We ran r²SCAN+rVV10 on intermetallic Ta$_{6}$InSn (space group Pm-3) and found that its density of states within about 0.4 eV of the Fermi energy is 1.068 states/eV per atom.
When neutral $\mathrm{V_{Te}}$ (next to 1 Cd and 5 Sn) in cadmium tin telluride CdSn$_{4}$Te$_{5}$ (space group I4/mmm) (supercell of 50 atoms) is calculated with r2SCAN, the density of states within about 0.4 eV of the Fermi energy is 0.170 states/eV per atom.
When Al substituting for Si in Ba3Ga4Si2 (space group C2/m) (1 in 6) is calculated with r²SCAN+SOC, the density of states within about 0.4 eV of the Fermi energy is 0.434 states/eV per atom.
We ran HSEsol on $\mathrm{Ru_{Ir}}$ in intermetallic Mg$_{3}$ZrIr$_{4}$ (space group P4/mmm) (1 out of 16) and found that its density of states within about 0.4 eV of the Fermi energy is 0.301 states/eV per atom.